Calculated properties

We ran r²SCAN on the (B(Si)–H(i)) defect complex in sinoite (Si2N2O) (charge 0) and found that its Bader charge of one O atom 1.3 Å from the defect center is -1.46 e, its Bader charge of one N atom 1.6 Å from the defect center is -2.27 e, its Bader charge of one N atom 2.1 Å from the defect center is -2.27 e, its Bader charge of one N atom 2.3 Å from the defect center is -2.27 e, its Bader charge of one Si atom 2.7 Å from the defect center is 3.12 e and its Bader charge of one Si atom 2.8 Å from the defect center is 3.12 e.
We ran r²SCAN on the (C(Al)–O(i)) defect complex in α-Al2O3 (charge +1) and found that its Bader charge of one O atom 0.7 Å from the defect center is -0.55 e, its Bader charge of one O atom 1.7 Å from the defect center is -1.43 e, its average partial charge from Bader analysis of 2 oxygen atoms 1.8 Å away from the defect center is -1.40 e, its Bader charge of one O atom 1.9 Å from the defect center is -0.94 e, its Bader charge of one O atom 2.4 Å from the defect center is -1.58 e and its Bader charge of one O atom 2.5 Å from the defect center is -1.64 e.
When a surface O atom (bonded to Si, and to Hf of the adsorbate; level with the adsorbate-free surface's top heavy atom) beside the adsorbed product of the step O-H* + HfCl4 → O-HfCl3* + HCl on β-Si3N4(0001) with 6.0 OH and 6.0 NH per nm² (coverage 0.67 per nm²) is calculated with r²SCAN on r²SCAN+rVV10 geometries (remark: the surface is metastable, as it has a lower form; the product may have lower forms), the Bader effective charge of oxygen in the ground state is -1.41 e and the Bader charge of O with the core hole (hole charge included) is -0.83 e.
We ran r²SCAN on r²SCAN+rVV10 geometries on a surface O atom (bonded to H and Si, and to Ta of the adsorbate; level with the adsorbate-free surface's top heavy atom) beside the adsorbed product of the step O-TaCl4* + SiH4 → O-TaHCl3* + SiH3Cl (earlier: TaCl5 binds at O-H and loses Cl as HCl) on α-cristobalite SiO2(101) with 4.9 single silanols per nm² (coverage 0.61 per nm²) (remark: the product may have lower forms) and found that its Bader effective charge of oxygen in the ground state is -1.47 e and its Bader charge of O with the core hole (hole charge included) is -0.90 e.
We ran r²SCAN on r²SCAN+rVV10 geometries on a surface O atom (bonded to H and Hf, and to Hf of the adsorbate; level with the adsorbate-free surface's top heavy atom) beside intact adsorbed Hf(NMe2)4 on hydroxylated monoclinic HfO2 (-111) facet with 2.3 terminal OH and 2.3 μ-OH groups per nm² (coverage 0.76 per nm²) (remark: at best metastable, as a reacted form is lower) and found that its Bader effective charge of oxygen in the ground state is -1.31 e and its Bader charge of O with the core hole (hole charge included) is -0.87 e.
When an O atom (bonded to 2 H, and to Mo of the surface) of intact adsorbed H2O on pristine Mo(110) (coverage 0.89 per nm²) is calculated with r²SCAN on r²SCAN+rVV10 geometries (remark: at best metastable, as a reacted form is lower), the Bader effective charge of oxygen in the ground state is -1.32 e, the Bader charge of O with the core hole (hole charge included) is -1.05 e and the adsorbate Bader electron gain in the core-hole state (overstates charge transfer) is 0.61.
We ran r²SCAN on the (Ga(In)–O(i)) defect complex in bixbyite In2O3 (charge 0, on the In site with 6 O at 2.13 to 2.23 Å, atom: O with 1 O at 1.49 Å, 1 Ga at 1.91 Å and 1 In at 2.27 Å, part of the defect) and found that its ground-state partial charge on oxygen from Bader analysis is -0.69 e and its change in O Bader charge relative to the perfect crystal is 0.60 e.
When an O atom (in C5H8InO3; bonded to H and In; accepting an H bond from O) of the adsorbed product of the step O-In(acac)2* + H2O → O-In(OH)(acac)* + Hacac (earlier: In(acac)3 binds at O-H and loses acac as Hacac) on amorphous InGaZnO4 with 6.9 OH per nm² (coverage 0.86 per nm²) is calculated with r²SCAN on r²SCAN+rVV10 geometries (remark: one small patch, and a learned potential made the glass; the surface is metastable, as it has a lower form; the product may have lower forms), the Bader effective charge of oxygen in the ground state is -1.23 e, the Bader charge of O with the core hole (hole charge included) is -0.74 e and the adsorbate Bader electron gain in the core-hole state (overstates charge transfer) is 0.20.
We ran r²SCAN on the (N(O)–V(O)) defect complex in bixbyite Sc2O3 (charge +1) and found that its average partial charge from Bader analysis of 2 oxygen atoms 3.4 Å away from the defect center is -1.37 e, its average partial charge from Bader analysis of 2 scandium atoms 3.5 Å away from the defect center is 2.03 e, its Bader charge of one O atom 3.7 Å from the defect center is -1.41 e, its Bader charge of one O atom 3.8 Å from the defect center is -1.40 e, its Bader charge of one O atom 4.0 Å from the defect center is -1.38 e and its Bader charge of one O atom 4.1 Å from the defect center is -1.38 e.
We ran r²SCAN on r²SCAN+rVV10 geometries on an O atom (bonded to Ti of the surface) of reacted N2O (split into N2 (on Ti) and O (on Ti)) on pristine TiN(100) (coverage 0.86 per nm²) (remark: other products may be lower) and found that its Bader effective charge of oxygen in the ground state is -0.96 e, its Bader charge of O with the core hole (hole charge included) is -0.63 e and its adsorbate Bader electron gain in the core-hole state (overstates charge transfer) is 0.73.
We ran r²SCAN on an O atom (bonded to 2 Ti at 1.92 to 2.09 Å and 1 Zr at 2.03 Å; 2.5 Å from the defect's centre; 1.8 Å into the amorphous ZrO2 from the electrode's outer plane) at interstitial O (1.7 Å into the amorphous ZrO2 from the electrode's outer plane) in a stack of TiN(001)/amorphous ZrO2/TiN(001) with an excess of 5.2 O atoms nm⁻² (remark: one small model of the interface; includes a wider rearrangement of the stack; atoms move off their sites) and found that its Bader atomic charge QB(O) in the electronic ground state is -1.19 e and its number of screening electrons drawn onto the core-hole atom in states within roughly 1 eV of the Fermi energy is -0.01.
We ran r²SCAN on Li on Zn's site next to Mg on Zn's site in wurtzite ZnO (space group P63mc) (charge -1) and found that its Bader charge of one O atom 3.4 Å from the defect center is -1.35 e, its Bader charge of one Zn atom 3.9 Å from the defect center is 1.26 e and its average partial charge from Bader analysis of 2 zinc atoms 4.6 Å away from the defect center is 1.27 e.